Computed values

When amorphous ZrO2 covered by HfOs is calculated with r2SCAN with HSE06 band edges (remark: a learned potential made the glass; doubtful), the hole barrier is 4.15 eV.
When the HfS2/ZrS2 vdW heterojunction is calculated with HSE06 with r2SCAN's spin-orbit shift, the theoretical lower sheet's gap is 1.98 eV and the theoretical upper sheet's gap is 2.01 eV.
We ran r²SCAN on Li4TeO5 [I4/m, tetragonal] and found that its formation energy is -1.90 eV/atom.
We ran r2SCAN+rVV10 on a film of In(001) on RbI(100) and found that its shortest distance across is 3.39 Å and its interface dipole is 0.595 eV.